{"compound": "HfO₂(-111) (monoclinic, clean surface)", "system": "F atom (bonded to B, and to Hf of the surface; one of 2 alike) of intact adsorbed BF3, surface coverage 0.76 nm⁻²", "method": "HSE06 ΔSCF on r2SCAN+rVV10 geometries", "remark": "not checked against measurements", "F 1s binding energy shift relative to F bonded to B in gas-phase BF₃ [eV]": -3.46}